First-principles data

compound & symmetry & system & method & remark & result & experiment \\
\hline
trigonal Te & P3121 & (10-11) surface, 18.9 Å film & GGA-PBE & - & calculated electronic band gap 0.0 eV & bulk Te (P3121): band gap = 0.33 eV (298 K) \\
ordered W$_{0.5}$Mo$_{0.5}$Ge$_{0.5}$Si$_{1.5}$ & Amm2, orthorhombic & (010) surface plane, 9.1 Å slab & GGA-PBEsol & - & WF 4.4 eV & - \\
LiNbO3-type LiTaO$_3$ & - & neutral interstitial Li, 40-atom host supercell, chemical potentials taken from the elemental phases & GGA-PBEsol & doubtful: it includes the strain energy of another functional's geometry & defect formation energy -0.4 eV & - \\
BiIn2SbTe6 & - & sheet & GGA-PBE & doubtful & ionization energy 5.2 eV & - \\
ordered Hf$_{0.25}$Ti$_{0.75}$Si$_2$ & Amm2, orthorhombic & - & DFT-LDA & - & DOS near E$_F$ (about ±0.4 eV) 0.295 states/eV per atom & - \\
Al$_6$Co$_2$Ni & P$\bar{3}$1m, trigonal & - & GGA-PBEsol & - & DOS near E$_F$ (about ±0.4 eV) 0.587 states/eV per atom; spin polarization near E$_F$ -17.14 %; largest on-site spin moment 0.577 Bohr magnetons; alloy formation enthalpy from the P$\bar{3}$m1 parent compounds Al$_2$Ni and Al$_2$Co 6.776 meV/atom & - \\
ordered NbW$_{0.5}$Mo$_{0.5}$S$_4$ & P3m1, trigonal & Ta on the Nb site (site 1 of 2), doped with 25% tantalum & PBE+D3(BJ) & - & a-axis lattice constant 3.225 Å; average nearest-neighbor distance at the 6-coordinate dopant site 2.451 Å; change in average atomic volume 0.099 % & - \\
In2SiGeO7 & Cm & - & PBE+D3(BJ) & - & electron band mass 0.30 mₑ & - \\
body-centered cubic Mo & - & (111) surface plane, 9.9 Å slab & BLYP & - & DOS near E$_F$ (about ±0.2 eV) 0.757 states/eV per atom & - \\
MnPTe3 & - & Be substituting for P in a sheet, 1 in 6 & r²SCAN & doubtful: it includes the strain energy of another functional's geometry & substitution energy E$_{sub}$ -0.7 eV & - \\
zinc-blende InAs & F$\bar{4}$3m, cubic & - & GGA-PBE & - & compression modulus 49 GPa & bulk modulus = 57.94 GPa \\
NiCuAl$_2$ & P4/mmm, tetragonal & Ag on the Cu site, doped with 25% silver & GGA-PBEsol & - & a-axis lattice constant 2.902 Å; unit cell dimension c 6.000 Å; average nearest-neighbor distance at the 14-coordinate dopant site 2.762 Å; change in average atomic volume 3.127 % & - \\
Ruddlesden-Popper Ba2PbO4 & I4/mmm & (001) surface, 6.6 Å film & GGA-PBEsol & - & CBM depth below vacuum 2.2 eV & - \\
TiSiC2 & P3m1 & (11-20) surface, 9.7 Å film & HSE & - & calculated electronic band gap 1.7 eV & - \\
ZnSnPAs & Cc, monoclinic & (010) surface plane, 12.3 Å slab & PET-OMAD-S (machine-learned potential) & - & E$_{surf}$ 0.7 J/m^2 & - \\
Li$_2$ClF & P4/mmm, tetragonal & (110) surface plane, 16.5 Å slab & r2SCAN+D3(BJ) & - & ionization energy 7.9 eV & - \\
K$_2$FCl & Pma2, orthorhombic & - & GGA-PBE & - & density 1.954 g/cm³; mean nearest-neighbour distance 2.713 Å; a-axis lattice constant 5.972 Å; unit cell dimension b 6.112 Å; unit cell dimension c 6.177 Å; average distance from K to the nearest atom 2.623 Å & - \\
Bi$_2$InSbTe$_3$Se$_3$ & Cm, monoclinic & 2D sheet, 1 layer thick & PBE+D3(BJ) & - & cleavage energy E$_{cl}$ 0.4 J/m^2 & - \\
Fe$_2$CoNi & Pmmm, orthorhombic & (110) surface plane, 8.1 Å slab & MACE-MPA-0 (machine-learned potential) & - & E$_{surf}$ 2.1 J/m^2 & - \\
Ti$_2$CN & R$\bar{3}$m, rhombohedral & (10$\bar{1}$0) surface plane, 5.2 Å slab & GGA-PBE & - & WF 4.0 eV & - \\
2H-GaP & - & neutral interstitial P, 36-atom simulation cell & GGA-PBEsol & - & greatest distance moved by any host atom 1.241 Å & - \\
LaLuO3 & P3m1 & (11-20) surface, 5.6 Å film & MACE-MPA-0 (machine-learned potential) & - & E$_{surf}$ 1.1 J/m^2 & - \\
ordered MoS$_{0.5}$Se$_{1.5}$ & P3m1, trigonal & - & DFT-LDA & - & calculated largest gap near E$_F$ 0.657 eV; calculated energy separation between the highest filled and lowest empty states 0.657 eV & - \\
rock-salt ScP & Fm$\bar{3}$m, cubic & - & GGA-PBEsol & - & calculated electronic band gap 0.0 eV & band gap = 1.1 eV \\